First-principles data

crystal, space group, system, measured, functional, computed energy gap [eV]
lithium niobate-type FeTiO₃, -, -, -, hybrid DFT (HSE06), 1.75
Ni₂Ru₃GeSi₄, "Amm2, orthorhombic", -, -, GAM, 0.00
Ti9Al3C2N, P-3m1, -2.4% biaxial strain in the (10-10) plane, -, DFT (r2SCAN), 0.00
R-niobia, -, biaxially strained by -0.75% in the (100) plane, Nb2O5 (phase not stated): band gap = 3.4 eV (n-type), hybrid DFT (HSE06), 3.80